Formula & Space group & Case & Functional & Remark & Result \\
\hline
TaN & P$\bar{6}$2m & migration of the Br interstitial, in its equilibrium configuration Br kicks out a host N atom and occupies its site & DFT-r2SCAN & not checked against measurements; the small cell strains the interstitial, raising its energy; the small cell strains the saddle, raising its energy; a lower path may have been missed & classical migration barrier in the [001] direction (no zero-point correction) 3.71 eV; migration energy E$_{m}$ along [001] including zero-point energy 3.70 eV \\
Ta$_{4}$N$_{5}$ & I4/m & migration of the F interstitial, along the migration path, F displaces a host N atom and occupies its site & RPBE on rescaled r2SCAN geometries & not checked against measurements; one hop wasn't confirmed by a DFT saddle, so a barrier may be higher & classical migration barrier in the [001] direction (no zero-point correction) 2.53 eV; E$_{m}$ along [001] (incl. r2SCAN ZPE) 2.51 eV \\
RuO$_{2}$ & P4$_{2}$/mnm & migration of the Cl interstitial, in its equilibrium configuration Cl kicks out a host O atom and occupies its site & PBEsol on rescaled r2SCAN geometries & not checked against measurements; run without spin, though r2SCAN would give the crystal moments; an unconverged hop may be higher; reaching this path from the most stable site may cost more & classical migration barrier in the [001] direction (no zero-point correction) 0.61 eV; E$_{m}$ along [001] (incl. r2SCAN ZPE) 0.59 eV \\